First-principles data

crystal & system & theory & Bader charge of the reacting Ru atom at the transition state [e] & Bader charge of the reacting C atom at the transition state [e] & Bader charge of the reacting S atom at the transition state [e] \\
\hline
Ru (0001), bare & reaction CH3O3S* → CH3* + O3S* at a full inhibitor layer of methanesulfonic acid (bound by MeSO3H → CH3SO3* + ½ H2; 5.7 per nm²), simulation cell cross-section 1.57 nm² & r2SCAN+rVV10 & 0.24 & -0.10 & 2.81 \\